{"formula": "Al (111) surface, no adsorbates", "case": "etch step CF4(g) → CF2 (on 1 Al) + 2 F (each on 1 Al) (CF4 breaking its C-F bond), surface area of 1.10 nm² per cell", "xc": "RPBE//r2SCAN+rVV10", "remark": "not checked against measurements", "barrier height measured from the adsorbed state [eV]": 1.24, "saddle-point energy relative to the separated reactants [eV]": 1.31, "reverse activation barrier, E_a,rev [eV]": 2.64, "overall energy barrier (largest energy rise from any state to any later state) [eV]": 1.31}
{"formula": "aqueous cleavage of the Si-O bond of SiF-O at a bridgehead of the cage Si(OSiH2O)3SiH (a cluster model of SiO2) by HF with H3O⁺", "case": "1 M pre-complexed etchant, +3 explicit H2O, associative route", "xc": "LC-ωPBE-D3(BJ)/SMD//B3LYP-D4", "remark": "this method missed its lab check", "activation free energy at 25 °C (largest rise from the reactants or any earlier minimum) [kJ mol⁻¹]": 70.3, "per-bond log10 TST rate (rate in s⁻¹) for 1 M preassociated etchant at T = 25 °C": 0.5}
{"formula": "monoclinic HfO2", "sg": "P21/c", "case": "Al on Hf's site next to Sn on Hf's site, in its lowest form at each charge", "xc": "HSE06", "remark": "not checked against measurements", "relaxation volume of the defect with charge -3, electron chemical potential at the VBM [Å³]": 11.5, "relaxation volume ΔV_rel of the -3 charge state, Fermi energy at the conduction band edge [Å³]": 11.3, "gradient of formation energy against tensile biaxial strain, (001) plane, charge -3, p-type limit (E_F at VBM) [meV/%]": -175, "strain coefficient of the formation energy for uniaxial stress along [100], tension positive, charge state q = -3, E_F = VBM [meV/%]": -199}
{"formula": "monoclinic zirconium dioxide", "case": "chlorine-on-oxygen substitution (Cl_O), defect charge +1, O site with CN = 3, C1 point symmetry", "xc": "PBEsol at r2SCAN's lattice", "average distance between the defect Cl atom and 2 neighboring Zr atoms [angstrom]": 2.432}
{"formula": "α-cristobalite SiO2(101) with 4.9 single silanols per nm²", "case": "O atom (in C2H7NOSb; bonded to H and Sb; accepting an H bond from O) of the adsorbed product of the step O-Sb(NMe2)2* + H2O → O-Sb(NMe2)(OH)* + HNMe2 (earlier: Sb(NMe2)3 binds at O-H and loses NMe2 as HNMe2), coverage 0.61 per nm²", "xc": "r2SCAN+rVV10", "remark": "the product may have lower forms", "r(O-H) [angstrom]": 0.97, "r(O-Sb) [angstrom]": 1.98, "acceptor···H separation in the H bond accepted from O–H [angstrom]": 1.72, "height above the topmost non-hydrogen atom of the adsorbate-free surface [angstrom]": 1.4}
{"formula": "ZnTe (zinc telluride)", "sg": "F-43m", "case": "aluminum-phosphorus pair (Al_Zn–P_Te), most stable configuration of each charge state", "xc": "HSE06", "remark": "not checked against measurements", "change in defect formation energy at -1.5% volumetric strain under hydrostatic deformation, charge state 0 [meV]": -87, "change in defect formation energy at +1.5% volumetric strain under hydrostatic deformation, charge state 0 [meV]": 84, "change in defect formation energy at -2% biaxial strain in the (001) plane, most favorable orientation, charge state 0 [meV]": -106, "change in defect formation energy at +2% biaxial strain in the (001) plane, most favorable orientation, charge state 0 [meV]": 105, "ΔE_form (-1% strain, uniaxial stress ∥ [110], q = 0, most stable orientation) [meV]": -28, "ΔE_form (+1% strain, uniaxial stress ∥ [110], q = 0, most stable orientation) [meV]": 24}
{"formula": "substitutional aluminum (Al_Zr) near the interface in an amorphous ZrO2-on-Al2O3 stack, both layers amorphous", "case": "0.7 Å deep in the a-ZrO2 layer measured from interface 1, bonded to 7 O", "xc": "HSE06", "remark": "one site in one model; includes a wider rearrangement of the stack; involves a charge at which the stack's own anions bond to each other; this method missed its lab check", "trap energy E_T − E_V for the +1/-1 transition, with respect to the a-ZrO2 valence band [eV]": 1.40, "E_C − E_t (+1/-1, a-ZrO2) [eV]": 3.66, "trap energy E_T − E_V for the +1/-1 transition, with respect to the a-Al2O3 valence band [eV]": 1.45, "E_C − E_t (+1/-1, a-Al2O3) [eV]": 3.99}
{"formula": "InGaZnO4 (IGZO)", "sg": "P2/m", "case": "silicon-fluorine pair (Si_Ga–F_i), cation-ordered structure, total magnetic moment 1 μB for q = +1 and 0 μB for q = 0, metastable configuration at q = 0", "xc": "DD-r2SCAN", "remark": "the same atoms are lower as another defect", "mass-weighted displacement ΔQ between charge states +1 and 0 [amu^½ Å]": 7.68, "maximum atomic displacement between charge states +1 and 0 [angstrom]": 0.73}
{"formula": "gaseous TeMePh", "case": "name: methyl(phenyl)tellurium", "xc": "binary-encounter-Bethe (BEB) theory on Hartree-Fock orbitals with an ωB97M-V threshold", "remark": "this method missed its lab check", "maximum total ionisation cross section by electron impact [Å²]": 20.7}
{"formula": "4H-SiC", "sg": "P63mc", "case": "S on C's site next to interstitial C, on the hexagonal site of C, net spin 1 μB at charge +1 and 0 μB at charge 0, in a metastable form at charge 0", "xc": "HISS", "remark": "such values missed their lab check", "emission linewidth at 0 K for electron capture by the +1 charge state [eV]": 0.32, "emission FWHM at 0 K for hole capture in charge state 0 [eV]": 0.42}
{"formula": "clean Si0.5Ge0.5(100)-p(2×2) with buckled dimers", "case": "Si atom (in H6NSi2; bonded to 3 H and N; one of 2 alike) of reacted trisilylamine (split into SiH3 (on Ge) and H6NSi2 (on Si)), at a coverage of 0.82/nm²", "xc": "HSE06 ΔSCF on r2SCAN+rVV10 geometries", "remark": "not checked against measurements; one random arrangement of the alloy; other products may be lower", "ΔE_B(Si 2p3/2) relative to gaseous SiH3(NSi2H6) (reference Si bound to 3 H and N) [eV]": -1.49}
{"formula": "bare, unpassivated (0001) surface of the α polymorph of Al2O3", "case": "N atom (bonded to 2 H and C, and to Al of the surface) of intact adsorbed MeNH2, at a coverage of 0.73/nm²", "xc": "r2SCAN ΔSCF on r2SCAN+rVV10 geometries", "N 1s core ionization energy (relative to the vacuum level of the surface with no adsorbate, calibrated using one experimental peak) [eV]": 406.77}
{"formula": "N2O(ad) → N2(ad) + O(ad) on EtCp/Mo(110) (EtCp precoverage 2.3 × 10¹⁴ cm⁻²)", "case": "in-plane cell area 1.75 nm²", "xc": "RPBE//rev-vdW-DF2", "remark": "not checked against measurements; an adsorbed state may be short-lived; it may split as it lands", "reaction energy at infinite separation of the adsorbed species [eV]": -2.44}
{"formula": "thermal atomic layer deposition of MoSi2 from Mo(CO)6 followed by SiH4 and then H2 on the Mo/Si-terminated (110) surface of tetragonal MoSi2", "case": "doses: 10 Pa for 2 s then 100 Pa for 10 s then 100 Pa for 10 s, with 5 s purges", "xc": "a mean-field microkinetic model on r2SCAN+rVV10//rev-vdW-DF2 (worse than guessing on published processes)", "remark": "this model missed its lab check; growth from the precursor alone may be false; the model has no sink for the precursor's carbon, so any that stays limits growth; no growth of MoSi2, with solid SiO2 favoured; that may be false, as this functional puts deposition too far uphill", "net Mo GPC at 100 °C [atoms/nm²]": 0.00, "net Si GPC at 100 °C [atoms/nm²]": 0.00, "net Mo GPC at 200 °C [atoms/nm²]": 0.048, "net Si GPC at 200 °C [atoms/nm²]": 0.096}
{"formula": "alpha-gallium(III) nitride", "case": "cadmium-vacancy pair (Cd_Ga–V_Ga), overall spin moment 1 μB when the defect charge is +1, 0 μB when it is 0", "xc": "HSE06", "remark": "the same atoms are lower as another defect; such energies were too low in their lab check", "vertical optical emission energy, conduction band to defect, charge +1 before capture [eV]": 1.48, "vertical excitation energy from the defect level to the CBM, initial charge state 0 [eV]": 2.70, "vertical emission energy for radiative capture of a hole by the defect in charge state 0 [eV]": 0.51, "vertical hole photoionization energy of the defect in charge state +1 [eV]": 1.73}
{"formula": "clean β-Si3N4(0001) surface", "case": "Ta atom (in C10H29N5Ta; bonded to 5 N, and to N of the surface) of reacted Ta(NMe2)5 (split into C8H23N4Ta (on N and Si), H (on N) and C2H6N (on Si)), at a coverage of 0.67/nm²", "xc": "r2SCAN ΔSCF on r2SCAN+rVV10 geometries", "remark": "not checked against measurements; the surface is metastable, as it has a lower form; other products may be lower; less sure for a transition metal in a compound", "Ta 4f7/2 BE shift referenced to Ta bonded to 5 N in the free pentakis(dimethylamino)tantalum molecule [eV]": 1.97, "initial-state part of the Ta 4f7/2 shift (relative to Ta bonded to 5 N in gaseous Ta(NMe2)5) [eV]": 3.15, "final-state (screening) part of the Ta 4f7/2 shift (relative to Ta bonded to 5 N in gaseous Ta(NMe2)5) [eV]": -1.18}
{"formula": "(10-10)-oriented LaCl3 surface", "case": "reaction La(SCH3)* + Cl* + CH3SH(g) → La(SCH3)2* + HCl(g) at a top La atom (originally bonded to 8 Cl), surface area of 1.96 nm² per cell", "xc": "rev-vdW-DF2//r2SCAN+rVV10", "remark": "not checked against measurements", "ligand-uptake reaction energy [eV]": 0.41}
{"formula": "amorphous gallium zinc oxide with an atomic Ga:Zn ratio of 1:1", "case": "O atom (bonded to 3 Zn at 1.90 to 1.95 Å), quenched structure 5, no defects", "xc": "r2SCAN", "remark": "such values missed their lab check; a learned potential made the glass", "¹⁷O QCC (C_Q) [MHz]": 2.61, "EFG asymmetry parameter η": 0.66}
{"formula": "amorphous MgSiO3", "case": "one Ar atom, at one cell's bottleneck, in a ring of 5 Mg, 2 Si and 7 O atoms, centred 1.27 Å from the nearest atom of the undisturbed glass, closest contact Ar to O 2.48 Å, at the transition state", "xc": "r2SCAN+rVV10", "remark": "a learned potential made the glass; bonds of the glass change", "net atomic charge on Ar (Bader) [e]": -0.06, "maximum displacement magnitude among the glass matrix atoms [angstrom]": 1.39, "E_strain (glass) [eV]": 1.39, "residual network strain energy once the penetrant is removed [eV]": 0.04}
{"formula": "NH3(ads) → NH2(ads) + H(ads) on Ir(111) at a PF3 precoverage of 2.9 nm⁻²", "case": "in-plane cell area 1.03 nm²", "xc": "r2SCAN+rVV10//rev-vdW-DF2", "remark": "the same calculation in rev-vdW-DF2 missed its lab check on clean surfaces' barriers; any barrier to entering the layer is left out", "transition-state level on the energy profile, with the gas-phase reactant as zero [eV]": -0.03}
{"formula": "gas-phase dissociation Ru(CO)4(py)⁻ (in loosely held pieces) → Ru(CO)3(py)⁻ + CO", "case": "py: pyridine", "xc": "ωB97M-V//ωB97X-D3(BJ)", "remark": "not checked against measurements", "energy change on dissociation at 0 K [eV]": 1.25}
{"formula": "a-In–Ga–Zn–O with cation ratio In:Ga:Zn = 2:1:3", "case": "O atom (bonded to 3 In and 1 Zn; 3.37 Å from the defect) at an O vacancy (charge +2; the missing O was bonded to 2 In and 1 Zn; nearest metals In at 2.3 Å, In at 2.5 Å, Zn at 2.8 Å, Ga at 2.9 Å and Ga at 3.0 Å)", "xc": "LAK on r2SCAN geometries", "remark": "such values missed their lab check; a learned potential made the glass", "¹⁷O QCC (C_Q) [MHz]": -2.98}
{"formula": "rutile germania", "case": "molybdenum-on-germanium substitution (Mo_Ge), charge +1, spin 1/2, about D2h symmetry, nucleus: Mo with 6 O at 1.92 to 1.94 Å, part of the defect and with the most spin", "xc": "DD-PBE0 on HSE06 geometries", "atomic spin population (Voronoi partitioning) [electrons]": 0.821}
{"formula": "gas-phase reaction Rh(OH)2F4 + H2O → Rh(OH)3F3 + HF", "xc": "ωB97X-D3(BJ)", "length of the newly formed Rh–O bond in the first product [angstrom]": 1.94, "Mayer bond order of the first product's new rhodium–oxygen bond": 0.76, "Hirshfeld atomic charge of rhodium in product 1 [e]": 0.84, "length of the new hydrogen–fluorine bond in the second reaction product [angstrom]": 0.93, "H-F Mayer BO (bond formed, product 2)": 0.97}